Computed values

[DFT (LDA)] (100) TaWMo surface (space group Fmm2), 7.9 Å film: work function = 4.37 eV
[DFT-PBEsol] WP (space group I41md), (110) surface, 5.7 Å film: work function = 4.73 eV
[DFT-PBE] (0001) Pt2Rh surface (space group P-3m1), 6.8 Å film: work function = 5.61 eV
[PBE+SOC] (010) ordered TaAs0.5P0.5 surface (space group Imm2), 5.1 Å film: work function = 4.50 eV
[AM05] NbBi (space group I41md), (110) surface, 6.8 Å film: work function = 3.80 eV
[DFT-PBE] CoNiSi4 (space group R-3m), (11-20) surface, 3.7 Å film: work function = 4.77 eV
[DFT-PBE] (110) Nb3W surface (space group Fm-3m), 9.2 Å film: work function = 4.51 eV
[PBE+D2] NbS2 (space group P-3m1), 2D sheet, 1 layer: work function = 5.33 eV